Ta$_{5}$WTiC$_{7}$ [R3m, No. 160] / DFT (PBEsol) / elastic constant C33: 572.1 GPa / elastic constant C44: 264.8 GPa / Poisson's ratio (Hill average): 0.228
Heusler NbRu$_{2}$Al, Cu atom occupying an Al lattice site, 1 in every 8 substituted / DFT (PBEsol) / density of states within about 0.4 eV of the Fermi level: 0.401 states/eV per atom
W$_{2}$V$_{4}$O$_{11}$N [Cm, No. 8] / OFR2 / density of states within about 0.4 eV of the Fermi level: 0.413 states/eV per atom / spin polarisation near the Fermi level: 95.70 % / largest spin moment on one atom: 1.667 μB
TiSnSe2Te2 [P2/m] / rVV10 / formation energy: -0.50 eV/atom
Ba$_{2}$UNiO$_{6}$ [Fm-3m, No. 225] / DD-RSH-CAM / calculated widest gap near the Fermi level: 4.195 eV / calculated gap between filled and empty levels: 4.195 eV / largest spin moment on one atom: 1.812 μB
AgPd3Zn2Si4 [C2] / PET-OMAD-S (machine-learned potential) / transverse speed of sound in a polycrystal: 2.448 km/s / elastic Debye temperature: 324.3 K
NaAu$_{3}$Co$_{4}$O$_{8}$ [Imm2, No. 44] / PET-OMAD-S (machine-learned potential) / volume: 10.8 Å³/atom
MgMnSi [P4/nmm] / BEEF-vdW / density of states within about 0.2 eV of the Fermi level: 0.530 states/eV per atom / spin polarisation near the Fermi level: -13.02 % / largest spin moment on one atom: 1.871 μB
VNbO4 [C2/m], (110) surface, 3.7 Å film / PBEsol+SOC / density of states within about 0.2 eV of the Fermi level: 0.665 states/eV per atom / largest spin moment on one atom: 1.771 μB / largest orbital moment on one atom, in size: 0.082 μB
Ba2InO4 [I4/mmm], (001) surface, 19.8 Å film / DFT (PBEsol) / work function: 4.15 eV
RuCo$_{4}$Al$_{5}$ [Cmmm, No. 65] / MS-B86bl / density of states within about 0.4 eV of the Fermi level: 0.290 states/eV per atom
CdO (cadmium oxide), slab model of the (101) surface, t ≈ 10 Å, outermost Cd atoms replaced with Zn / DFT-LDA / calculated band gap: 0.76 eV
Sr3Si5 [P31m], neutral Si vacancy (8-fold site), 48-atom cell, Si-rich / HSE06 hybrid DFT (remark: doubtful: it includes the strain energy of another functional's geometry) / formation energy: 0.63 eV
TiGeO$_{4}$ [Cmmm, No. 65], neutral Ti-on-Ge antisite defect, calculated in a cell of 24 atoms / DSH / calculated widest gap near the Fermi level: 4.068 eV / calculated gap between filled and empty levels: 4.068 eV
SrLaTeSe(11-20) surface [R3m, No. 160], slab thickness = 8.8 Å / r2SCAN meta-GGA / calculated band gap: 0.00 eV
Ti$_{2}$As [P31m, No. 157] / optB86b-vdW / density of states within about 0.4 eV of the Fermi level: 0.998 states/eV per atom